Calculated properties

CdInPS [Pmn21]; G₀W₀@r²SCAN; calculated band gap by G0W0: 1.64 eV
KCrF3 [#12], ion: F, by: vacancy, directions: 1; r²SCAN+U (on a learned potential's structures, which DFT didn't relax again where its forces were small, with any size correction from that potential's own relaxations); migration barrier for F by vacancies along the easiest path: 0.531 eV
MnGa(11-20) surface [#166]; r2SCAN; adsorption energy of whole NH3 in r2SCAN: -0.94 eV
MgAu [#221], nonmagnetic calculation; r2SCAN; formation energy: -0.58 eV per atom
ZrCrMn [#6]; r2SCAN; density: 6.60 g/cm³; energy above competing phases: 59 meV/atom; cohesive energy: 4.16 eV/atom; states at Fermi level: 0.69 per eV per atom
cubic KAlO2; r2SCAN; net magnetic moment: 0.00 μB per atom
Ti2Rh5Al [Pbam], dilute Mo solute; PBEsol; heat of solution of Mo: -0.15 eV; heat of solution of Mo at saturation: 0.21 eV; change of volume by one atom of Mo: 1.0 Å³
Hg2CdSe2S [Cmc21]; HSE06; calculated band gap: 0.62 eV
CrZrSbO6 [#102]; r²SCAN+U; net magnetic moment: 0.00 μB per atom
AgHg2AlTe4 [#121]; r2SCAN; mean surface energy of the equilibrium shape: 0.19 J/m²; share of the equilibrium shape on its main form of face: 49 %; flatness of the equilibrium shape: 1.56; elongation of the equilibrium shape: 1; sphericity of the equilibrium shape: 0.88; formation energy of a 5 nm particle: -0.264 eV per atom
PmAgSb2 [#129]; r²SCAN+rVV10 (remark: 4f moments left out); net magnetic moment: 0.00 μB per atom
InGaSe3 [P61]; derived from a search for surface states (r²SCAN+rVV10) (remark: may differ on a face or cut of like energy); share of the crystal's semilocal gap that the face keeps: 91 %
Cu9Au5 [R-3m]; r2SCAN; net magnetic moment: 0.00 μB per atom
Y6Ir5 [#71]; r2SCAN; volume: 22.5 Å³ per atom
LaNiTeO6 [C2]; r2SCAN; shear modulus: 56 GPa; Young's modulus: 148 GPa
Ta2CAs [#194]; r2SCAN; shear modulus: 137 GPa; Young's modulus: 343 GPa